Calculated properties

## Pb4SeTe3 (C2/m, monoclinic), neutral tellurium vacancy (site 1 of 3), 48 atoms per supercell, pure elements as reference
BEEF-vdW results
remark: doubtful: it includes the strain energy of another functional's geometry
formation enthalpy: 2.00 eV